Computed values

Li<sub>3</sub>LaBi<sub>2</sub> in P-3m1, (0001) biaxial strain, ε = -2% by r2SCAN+D3(BJ)-ATM → lowest optical phonon frequency at Γ (imaginary shown as negative) 66.56 cm-1
Lu<sub>3</sub>In<sub>2</sub>N<sub>5</sub> in C2/m by SevenNet-l3i5 (machine-learned potential) → lowest optical phonon frequency at Γ (imaginary shown as negative) 91.01 cm-1
TaTiW<sub>2</sub> in F-43m by SevenNet-0 (machine-learned potential) → lowest optical phonon frequency at Γ (imaginary shown as negative) 81.64 cm-1
FePtPd<sub>3</sub>Ni<sub>3</sub> in P-4m2 by SevenNet-0 (machine-learned potential) → lowest optical phonon frequency at Γ (imaginary shown as negative) 78.77 cm-1
Mg4Se3S in Pm-3m, +3.6% shear strain between [001] and [110] by PBE → lowest optical phonon frequency at Γ (imaginary shown as negative) 78.33 cm-1, average ε<sub>∞</sub> 6.257, orientationally averaged refractive index in the long-wavelength limit 2.501
SnGeS<sub>2</sub> in P4/mmm by PET-OMAD-S (machine-learned potential) → lowest optical phonon frequency at Γ (imaginary shown as negative) -140.3 cm-1
Sc3SnGe in Pm-3m by PBEsol → lowest optical phonon frequency at Γ (imaginary shown as negative) 45.58 cm-1
fluorite-type nickel disilicide by PET-OMat-S (machine-learned potential) → lowest optical phonon frequency at Γ (imaginary shown as negative) 292.4 cm-1
Pb<sub>4</sub>S<sub>2</sub>SeTe in P2/m by PET-MAD-S 1.6 (machine-learned potential) → lowest optical phonon frequency at Γ (imaginary shown as negative) -34.87 cm-1
K<sub>5</sub>NaTe<sub>3</sub> in P-62m by PET-MAD-S 1.6+D3(BJ) (machine-learned potential) → lowest optical phonon frequency at Γ (imaginary shown as negative) -48.27 cm-1
LaAuO2 in R-3m, at 10 GPa by PBEsol → lowest optical phonon frequency at Γ (imaginary shown as negative) 82.02 cm-1, average ε<sub>∞</sub> 5.577, orientationally averaged refractive index in the long-wavelength limit 2.361
bismuth antimonate (BiSbO<sub>4</sub>) in Cmmm by PBE → lowest optical phonon frequency at Γ (imaginary shown as negative) 73.85 cm-1, average ε<sub>∞</sub> 6.441